ordered GeS₀.₅Se₀.₅, atomically thin sheet, +1% biaxial strain in its plane / PET-OMat-S (machine-learned potential) (remark: doubtful: it relaxed to a cell whose proportions differ from the given one's by over 8%) / energy relative to the unstrained cell 1.168 meV/atom / mean in-plane stress, positive in tension 0.430 N/m
Fe2CoPd3Ni2 [Pmmm], +3% biaxial strain in the (100) plane, other dimensions held / MACE-MPA-0 (machine-learned potential) / energy relative to the unstrained cell 26.06 meV/atom / mean in-plane stress, positive in tension 9.884 GPa